Computed values

Ti3CN2 [P-3m1], P_N, with 25% phosphorus by PBE -> electronic density of states near the Fermi level (within about 0.4 eV) 0.415 states/eV per atom
ordered Zr0.25Ti0.75Si2 [Amm2], Ge_Si (next to 2 Si and 4 Ti), with 12.5% germanium by PBEsol -> electronic density of states near the Fermi level (within about 0.4 eV) 0.291 states/eV per atom